Simulation summary

## single Hf atom on Se-deficient freestanding monolayer 1T-PtSe₂, one Se atom removed from the top surface
RPBE on r2SCAN+rVV10 geometries results
remark: the same calculation in r2SCAN+rVV10 missed its lab check; a lower state that displaces an atom of the sheet isn't counted
E_bind at the most favourable binding site, free-atom reference, positive when bound: 6.44 eV

## Cu in Fm-3m, Ru-O pair (Ru on Cu's site and interstitial O), 108-site supercell, 4.08 Å apart, sharing 1 host neighbour, O beside 6 Cu
PBEsol on rescaled r2SCAN geometries results
remark: not checked against measurements
binding energy Eb (positive values indicate an attractive interaction): 0.001 eV

## one K atom on free-standing pristine monolayer 1H-MoSe2
rev-vdW-DF2 on r2SCAN+rVV10 geometries results
remark: the same calculation in r2SCAN+rVV10 missed its lab check
E_bind at the most favourable binding site, free-atom reference, positive when bound: 1.27 eV
transition-state energy relative to the isolated atom, for passage through the sheet: 6.42 eV

## single Na atom on freestanding 1H-WSe₂ monolayer with two adjacent Se column vacancies (four Se atoms missing)
RPBE on r2SCAN+rVV10 geometries results
remark: the same calculation in r2SCAN+rVV10 missed its lab check
E_bind at the most favourable binding site, free-atom reference, positive when bound: 1.72 eV
transition-state energy relative to the isolated atom, for passage through the sheet: 0.02 eV
ΔE at the most stable site, relative to an adatom on the defect-free sheet: -1.55 eV
transition-state energy of through-layer migration, adatom on the pristine layer as reference: 0.19 eV

## single Li atom on freestanding 1H-MoSe₂ monolayer with two adjacent Se column vacancies (four Se atoms missing)
r2SCAN+rVV10 results
remark: this method missed its lab check
E_bind at the most favourable binding site, free-atom reference, positive when bound: 3.09 eV
transition-state energy relative to the isolated atom, for passage through the sheet: -1.79 eV
lowest-energy-site energy with respect to bulk lithium: -1.47 eV
energy at the through-sheet saddle point with respect to bulk lithium: -0.17 eV
ΔE at the most stable site, relative to an adatom on the defect-free sheet: -1.49 eV
transition-state energy of through-layer migration, adatom on the pristine layer as reference: -0.19 eV

## one Au atom on free-standing monolayer 1H-MoS2 with Re in place of one Mo
r2SCAN+rVV10 results
remark: this method missed its lab check
E_bind at the most favourable binding site, free-atom reference, positive when bound: 1.44 eV
transition-state energy relative to the isolated atom, for passage through the sheet: 3.90 eV
lowest-energy-site energy with respect to bulk gold: 2.37 eV
energy at the through-sheet saddle point with respect to bulk gold: 7.71 eV
ΔE at the most stable site, relative to an adatom on the defect-free sheet: -0.40 eV
transition-state energy of through-layer migration, adatom on the pristine layer as reference: 4.94 eV

## one Sn adatom on unsupported graphene with a four-atom hole (a C and its three first neighbours) whose 6 dangling bonds are each passivated by one H
HSE06+rVV10 on r2SCAN+rVV10 geometries results
remark: the same calculation in r2SCAN+rVV10 missed its lab check
E_bind at the most favourable binding site, free-atom reference, positive when bound: 1.70 eV
transition-state energy relative to the isolated atom, for passage through the sheet: -0.17 eV
ΔE at the most stable site, relative to an adatom on the defect-free sheet: -1.24 eV
transition-state energy of through-layer migration, adatom on the pristine layer as reference: 0.29 eV

## Mn adatom on free-standing O-doped 1H-WS₂ monolayer (one upper-face S replaced by O)
HSE06+rVV10 on r2SCAN+rVV10 geometries results
remark: the same calculation in r2SCAN+rVV10 missed its lab check
E_bind at the most favourable binding site, free-atom reference, positive when bound: 0.78 eV
transition-state energy relative to the isolated atom, for passage through the sheet: 3.64 eV
ΔE at the most stable site, relative to an adatom on the defect-free sheet: -0.45 eV
transition-state energy of through-layer migration, adatom on the pristine layer as reference: 3.97 eV

## one Zn atom on substrate-free monolayer 1H-MoSe₂ with a Mo-centred vacancy complex that includes all six Se neighbours, three from each face
HSE06+rVV10 on r2SCAN+rVV10 geometries results
remark: the same calculation in r2SCAN+rVV10 missed its lab check; the empty opening is metastable
E_bind at the most favourable binding site, free-atom reference, positive when bound: 3.12 eV
ΔE at the most stable site, relative to an adatom on the defect-free sheet: -2.89 eV

## single Ir atom on freestanding pristine monolayer 1H-MoSe₂
RPBE on r2SCAN+rVV10 geometries results
remark: the same calculation in r2SCAN+rVV10 missed its lab check
E_bind at the most favourable binding site, free-atom reference, positive when bound: 1.99 eV
transition-state energy relative to the isolated atom, for passage through the sheet: -0.71 eV

## single Cs atom on free-standing graphene with a mono-H-terminated divacancy (4 rim atoms, one H each)
HSE06+rVV10 on r2SCAN+rVV10 geometries results
remark: the same calculation in r2SCAN+rVV10 missed its lab check
E_bind at the most favourable binding site, free-atom reference, positive when bound: 1.80 eV
transition-state energy relative to the isolated atom, for passage through the sheet: 6.47 eV
ΔE at the most stable site, relative to an adatom on the defect-free sheet: -0.15 eV
transition-state energy of through-layer migration, adatom on the pristine layer as reference: 8.12 eV

## Mg single atom on defective free-standing 1H-MoSe₂ monolayer with one missing Mo atom
rev-vdW-DF2 on r2SCAN+rVV10 geometries results
remark: the same calculation in r2SCAN+rVV10 missed its lab check
E_bind at the most favourable binding site, free-atom reference, positive when bound: 4.26 eV
ΔE at the most stable site, relative to an adatom on the defect-free sheet: -3.92 eV

## one Bi atom on free-standing graphene with a divacancy whose 4 rim atoms are replaced by N
HSE06+rVV10 on r2SCAN+rVV10 geometries results
remark: the same calculation in r2SCAN+rVV10 missed its lab check
E_bind at the most favourable binding site, free-atom reference, positive when bound: 2.90 eV
transition-state energy relative to the isolated atom, for passage through the sheet: 0.98 eV
ΔE at the most stable site, relative to an adatom on the defect-free sheet: -2.70 eV
transition-state energy of through-layer migration, adatom on the pristine layer as reference: 1.17 eV

## single Rh atom on freestanding 1H-WS₂ monolayer with two adjacent S column vacancies (four S atoms missing)
rev-vdW-DF2 on r2SCAN+rVV10 geometries results
remark: the same calculation in r2SCAN+rVV10 missed its lab check
E_bind at the most favourable binding site, free-atom reference, positive when bound: 5.13 eV
transition-state energy relative to the isolated atom, for passage through the sheet: -3.07 eV
ΔE at the most stable site, relative to an adatom on the defect-free sheet: -2.14 eV
transition-state energy of through-layer migration, adatom on the pristine layer as reference: -0.08 eV

## single Ag atom on free-standing graphene with a six-atom hole (one ring)
r2SCAN+rVV10 results
remark: this method missed its lab check
E_bind at the most favourable binding site, free-atom reference, positive when bound: 4.47 eV
lowest-energy-site energy with respect to bulk silver: -1.31 eV
ΔE at the most stable site, relative to an adatom on the defect-free sheet: -4.19 eV

## single Ga atom on S-deficient freestanding monolayer 1H-TaS₂, one S atom removed from the top surface
rev-vdW-DF2 results
remark: the same calculation in r2SCAN+rVV10 missed its lab check; a site away from the opening is lower
E_bind at the most favourable binding site, free-atom reference, positive when bound: 2.78 eV
lowest-energy-site energy with respect to bulk gallium: -0.12 eV
ΔE at the most stable site, relative to an adatom on the defect-free sheet: 0.46 eV